Computed values

HSE06 predicts that copper indium oxide (CuInO₃) [Pnma] has a calculated least direct gap of 2.26 eV, a density of 7.34 g/cm³ and an energy above competing phases of 200 meV/atom. r2SCAN+rVV10 gives B₃₄O₉S₂₈ [P1] a density of 2.40 g/cm³, an energy above competing phases of 23 meV/atom and a cohesive energy of 5.50 eV/atom. r2SCAN+rVV10 predicts that Ag₅PO₄ [P1̄] has a formation energy of -0.98 eV/atom. r2SCAN predicts that the (210) surface of scandium iridium silicide (Sc₆Ir₁₆Si₇) [Fm3̄m] has a surface energy of 2.08 J/m2.